Simulation summary

MnNiSn (space group F-43m), (110) slab, 4.1 Å film / LDA (remark: doubtful: it includes the strain energy of another functional's geometry) / surface formation energy 1.6 J m⁻²
YSiTe3 (space group P-31m) / revTPSS / theoretical widest band gap in the vicinity of the Fermi level 0.904 eV / theoretical energy gap between occupied and unoccupied states 0.904 eV
MgBeSi2AsP3 (space group P1) / LDA (remark: doubtful: it includes the strain energy of another functional's geometry) / energy of mixing ΔE_mix (reference states: MgBeSi2As4 and MgBeSi2P4, both in space group I-4) 2.563 meV per atom
SrScSb (space group P4/nmm), (100) slab, 4.5 Å film / PBEsol / surface formation energy 0.8 J m⁻²
CaZn2GaSi, (100) film, about 8 Å thick (on the ordered crystal's own axes), with La for the outermost Ca / HSE06 / theoretical band gap 0.0 eV
Y2Cu2Ga (space group Cmmm), (110) slab, 11.6 Å film / r2SCAN / surface formation energy 1.4 J m⁻²
Bi2Ge2O7 (space group C2/m) / HISS+SOC / theoretical widest band gap in the vicinity of the Fermi level 3.428 eV / theoretical energy gap between occupied and unoccupied states 3.428 eV
YNi2Zn4, (100) film, about 10 Å thick (on the ordered crystal's own axes) / HISS / theoretical band gap 0.0 eV
Ni3N (space group P6_322), Pt dopant on a Ni site (Pt(Ni)), 1 in 18 / HSE06 (remark: doubtful: it includes the strain energy of another functional's geometry) / energy of substitution 0.8 eV
ordered Cd0.6Zn0.4Te (space group Cm) / HISS / CBM effective mass 0.12 mₑ
Hf3Cu (space group P4/mmm) / r2SCAN+rVV10 / N(E) within ~0.2 eV of EF 0.762 states/eV per atom / mean carrier speed at the Fermi energy 2.749 10⁵ m/s
MgZn6Te7 (space group R3m), Ga dopant on a Zn site (Ga(Zn)) (site 5 of 6), 1 in 18 / r2SCAN / unit-cell edge length a 4.371 angstrom / c lattice constant 75.05 angstrom / average distance from the impurity site to the 4 nearest atoms 2.771 angstrom / change in average atomic volume 1.010 %
CsCdAs (space group P4/nmm) / PET-OMAD-S (machine-learned potential) / bulk modulus B 20 GPa
ordered Sn0.5Ge0.5 (space group P-4m2), P dopant on a Ge site (P(Ge)) (next to 2 Ge and 2 Sn), 1 in 16 / BEEF-vdW (remark: doubtful) / energy of substitution 0.2 eV
Ca5Pb3 (space group P6_3/mcm), In dopant on a Pb site (In(Pb)), 1 in 12 / r2SCAN+SOC (remark: doubtful: it includes the strain energy of another functional's geometry) / energy of substitution 0.6 eV
RhPt2CuNi4 (space group I4/mmm) / PBEsol / E_form 0.0 eV atom⁻¹
PtPdNi2SiGe3 (space group Pm) / r2SCAN / crystallographic density Dx 9.534 g/cm³ / average nearest-neighbor distance 2.371 angstrom / unit-cell edge length a 5.513 angstrom / unit cell dimension b 3.511 angstrom / c lattice constant 5.983 angstrom / β (conventional cell) 90.37 deg
CoPtNi3Al3 (space group Pm) / PBEsol / N(E) within ~0.4 eV of EF 0.621 states/eV per atom
AuAg4 (space group R-3m) / PBEsol / bulk modulus B 131 GPa
Pd13B2 (space group P-1), Li dopant on a Pd site (Li(Pd)) (site 6 of 7), 1 in 26 / PBEsol / N(E) within ~0.4 eV of EF 0.890 states/eV per atom
Ta (space group P6_3/mmc), substitutional Ti impurity (Ti(Ta)) (16-fold site), 1 in 36 / HSE12s / N(E) within ~0.4 eV of EF 0.709 states/eV per atom
GaAlNAs (space group P222_1), neutral As vacancy (V(As)), 32-atom cell / HSE06 / N(E) within ~0.4 eV of EF 0.119 states/eV per atom
ScIr2Ga4 (space group R-3m) / r2SCAN+D3(BJ)+SOC / theoretical band gap 0.0 eV
Rb2MoO2S2 (space group C2/c), (001) surface, 12.7 Å film / sX-LDA / valence band maximum below the vacuum level 6.3 eV
SrMgZn, (001) film, about 8 Å thick (on the ordered crystal's own axes), with Eu for the outermost Sr / optPBE-vdW / magnetic moment per atom 2.4 μB per atom
Cu2CdGeTe4 (space group I-42m), Re dopant on a Cu site (Re(Cu)), 1 in 8 / r2SCAN+D3(BJ)+SOC / theoretical energy gap between occupied and unoccupied states 0.000 eV
Co4Ni5Cu (space group Cm) / HSE06 / N(E) within ~0.4 eV of EF 0.294 states/eV per atom / spin polarization near EF -25.90 % / highest spin magnetic moment among all atomic sites 2.077 μB
Co4NiIn5 (space group P4/mmm) / PBEsol / elastic constant C13 125.2 GPa / elastic constant C33 193.3 GPa / elastic constant C44 86.78 GPa / highest spin magnetic moment among all atomic sites 0.642 μB / polycrystalline Poisson's ratio ν (Hill average) 0.325 / polycrystalline longitudinal sound velocity 4.753 km s⁻¹
HfSn2S3Se3 (space group R3) / r2SCAN+D3(BJ) / CBM effective mass 0.50 mₑ
Sc2LiAl2 (space group P4/mbm) / r2SCAN+rVV10 / N(E) within ~0.4 eV of EF 0.695 states/eV per atom
BaZnSe2 (space group P4_2/m), In dopant on a Zn site (In(Zn)), 1 in 8 / r2SCAN+rVV10 / total spin moment per cell 1 μB / highest spin magnetic moment among all atomic sites 0.184 μB
YCuPb, (10-10) film, about 8 Å thick, with Ag for the outermost Cu / PBEsol / electron work function 4.5 eV